Simulation summary

(010) BaGa2O4 surface (Cmc21), top layer O, then 2 Ga and, on the other side, top layer Ba, then BaO2 by DFT (r2SCAN) -> mean surface energy γ 1.19 J/m2, energy of occupied surface states above the valence band maximum 0.51 eV, unoccupied surface-state position below the conduction band edge 0.29 eV, average isotropic surface stress (positive = tensile) -0.1 N/m
(001) Sc6Se2S3 surface (C2/m), top layer 2 Se, then 3 Sc and, on the other side, top layer 3 Sc, then 3 S by DFT (r2SCAN) -> mean surface energy γ 1.20 J/m2, average isotropic surface stress (positive = tensile) 1.1 N/m
(20-21) ZrRu6P4 surface (P-6m2), top layer P, then Ru and, on the other side, top layer P, then 2 P by DFT (r2SCAN) -> mean surface energy γ 2.03 J/m2, average isotropic surface stress (positive = tensile) 2.7 N/m
(100) ordered HgTe0.5S0.5 surface (P-4m2), top layer HgTe, then HgS and, on the other side, top layer HgS, then HgTe by r²SCAN+rVV10 -> mean surface energy γ 0.27 J/m2, average isotropic surface stress (positive = tensile) 0.3 N/m
(10-11) C14 YOs2 surface (P63/mmc), top layer Os, then YOs and, on the other side, top layer YOs, then Y by DFT (r2SCAN) -> mean surface energy γ 2.31 J/m2, average isotropic surface stress (positive = tensile) 3.1 N/m
(101) Ti4NiIr3 surface (I4/mmm), top layer Ni, then Ti and, on the other side, top layer Ti, then Ir, Ti, Ir, Ti and Ir by DFT (r2SCAN) -> mean surface energy γ 2.15 J/m2, average isotropic surface stress (positive = tensile) 3.6 N/m
(110) ordered In0.875Al0.125As surface (F-43m), top layer In3AlAs4, then As and, on the other side, top layer As, then In4As2 by r²SCAN+rVV10 -> mean surface energy γ 0.71 J/m2, average isotropic surface stress (positive = tensile) 0.6 N/m
MgPt5As (P4/mmm), (101) surface, ending in Pt over Pt and MgAs and, on the other side, ending in Pt over Pt and Pt by DFT (r2SCAN) -> mean surface energy γ 1.87 J/m2, average isotropic surface stress (positive = tensile) 0.7 N/m
(100) MnAl10 surface (Fd-3m), top layer a half-occupied layer of Al, then 2 Al by DFT (r2SCAN) -> mean surface energy γ 1.06 J/m2, average isotropic surface stress (positive = tensile) 2.0 N/m
(001) Cu3AsSe2S2 surface (Fmm2), top layer a half-occupied layer of Se, then As and, on the other side, top layer a half-occupied layer of Se, then 2 Cu by DFT (r2SCAN) -> mean surface energy γ 0.49 J/m2, average isotropic surface stress (positive = tensile) 0.6 N/m
CaZn5 (P6/mmm), (10-10) surface, ending in half a plane of Zn over 2 Zn and, on the other side, ending in half a plane of Zn over CaZn by DFT (r2SCAN) -> mean surface energy γ 1.12 J/m2, average isotropic surface stress (positive = tensile) 0.5 N/m
ScZr2N3 (P-3m1), (0001) surface, ending in Sc over N and, on the other side, ending in N over Zr, N and Zr by DFT (r2SCAN) -> mean surface energy γ 3.03 J/m2, average isotropic surface stress (positive = tensile) -4.1 N/m
(100) YPdSi2 surface (Pnma), top layer Y, then Si and, on the other side, top layer 2 Pd, then Y by DFT (r2SCAN) -> mean surface energy γ 1.56 J/m2, average isotropic surface stress (positive = tensile) 0.1 N/m
(001) Ta6MoPt surface (I4/mmm), top layer MoPt, then 2 Ta and, on the other side, top layer 2 Ta, then 2 Ta and 2 Ta by DFT (r2SCAN) -> mean surface energy γ 3.05 J/m2, average isotropic surface stress (positive = tensile) 0.9 N/m
(01-120) ordered Hg0.2Cd0.8Se surface (R3m), top layer HgCd4Se5, then HgCd4Se5 by r²SCAN+rVV10 -> mean surface energy γ 0.44 J/m2, average isotropic surface stress (positive = tensile) 0.3 N/m
(001) Cs2KCoF6 surface (Immm), top layer KCoF4, then F and, on the other side, top layer F, then 2 Cs by r²SCAN+U -> mean surface energy γ 0.38 J/m2, energy of occupied surface states above the valence band maximum 0.59 eV, average isotropic surface stress (positive = tensile) 0.4 N/m
(111) MnRu surface (Pm-3m), top layer Ru, then Mn and, on the other side, top layer Mn, then Ru by DFT (r2SCAN) -> mean surface energy γ 2.87 J/m2, average isotropic surface stress (positive = tensile) 1.7 N/m
(101) kesterite Cu2ZnSnSe4 surface (I-4), top layer Se, then Zn and, on the other side, top layer Cu, then Se and Cu by DFT (r2SCAN) -> mean surface energy γ 0.42 J/m2, average isotropic surface stress (positive = tensile) 0.0 N/m
(001) Fe2MnGa surface (P4/mmm), top layer MnGa, then 2 Fe and, on the other side, top layer 2 Fe, then MnGa by DFT (r2SCAN) -> mean surface energy γ 2.00 J/m2, average isotropic surface stress (positive = tensile) 1.2 N/m
(110) ordered In0.75Ga0.25Sb surface (I-42m), top layer Sb, then 2 In and, on the other side, top layer InGaSb2, then Sb by r²SCAN+rVV10 -> mean surface energy γ 0.58 J/m2, average isotropic surface stress (positive = tensile) 0.4 N/m
(0001) SrV6O11 surface (P63/mmc), top layer SrVO3, then V and, on the other side, top layer V, then 4 O by DFT (r2SCAN) -> mean surface energy γ 0.94 J/m2, average isotropic surface stress (positive = tensile) 0.2 N/m
(110) T2-phase Ta5GeB2 surface, top layer 2 Ta, then Ta2Ge2 and, on the other side, top layer B, then Ta4B2 by DFT (r2SCAN) -> mean surface energy γ 3.09 J/m2, average isotropic surface stress (positive = tensile) 2.5 N/m
(011) CaLaPdZn surface (Amm2), top layer La, then Ca and, on the other side, top layer Zn, then Pd by DFT (r2SCAN) -> mean surface energy γ 0.92 J/m2, average isotropic surface stress (positive = tensile) 0.3 N/m
(011) AgCoPO4 surface (P-1), top layer O, then O and AgCoP by r²SCAN+U -> mean surface energy γ 0.64 J/m2, unoccupied surface-state position below the conduction band edge 0.19 eV, average isotropic surface stress (positive = tensile) 1.9 N/m
(110) Ca3GaO surface (Pm-3m), top layer 2 Ca, then CaGaO and, on the other side, top layer CaGaO, then 2 Ca by DFT (r2SCAN) -> mean surface energy γ 1.04 J/m2, average isotropic surface stress (positive = tensile) 0.4 N/m
(010) LaNiO3 surface (Pnma), top layer a half-occupied layer of O, then Ni and, on the other side, top layer a half-occupied layer of O, then LaO by DFT (r2SCAN) -> mean surface energy γ 1.73 J/m2, average isotropic surface stress (positive = tensile) 0.9 N/m
(10-10) SrPd3Al2 surface (P6/mmm), top layer Al, then 2 Pd and, on the other side, top layer SrPd, then Al by DFT (r2SCAN) -> mean surface energy γ 1.28 J/m2, average isotropic surface stress (positive = tensile) 1.6 N/m
(100) half-Heusler TiIrSb surface, top layer Ir, then TiSb and, on the other side, top layer TiSb, then Ir by DFT (r2SCAN) -> mean surface energy γ 2.19 J/m2, average isotropic surface stress (positive = tensile) 1.7 N/m
(001) Ag2MgTiSe4 surface (I-4), top layer a half-occupied layer of AgMg, then 2 Se by r²SCAN+rVV10 -> mean surface energy γ 0.44 J/m2, energy of occupied surface states above the valence band maximum 0.42 eV, average isotropic surface stress (positive = tensile) -0.4 N/m
Cr3Co (Pm-3n), (110) surface, ending in Cr over Co and, on the other side, ending in Cr over Cr and Co by DFT (r2SCAN) -> mean surface energy γ 2.74 J/m2, average isotropic surface stress (positive = tensile) -1.1 N/m
(001) Ni3Pt5 surface (P4/mmm), top layer Pt, then Ni, Pt and Ni and, on the other side, top layer Pt, then Ni, Pt, Pt, Ni, Pt and Ni by DFT (r2SCAN) -> mean surface energy γ 1.79 J/m2, average isotropic surface stress (positive = tensile) 3.3 N/m
(110) ordered Mg0.5Cd0.25Zn0.25S surface (I-42m), top layer S, then 2 Mg and, on the other side, top layer CdZnS2, then S by DFT (r2SCAN) -> mean surface energy γ 0.59 J/m2, energy of occupied surface states above the valence band maximum 0.12 eV, average isotropic surface stress (positive = tensile) 0.1 N/m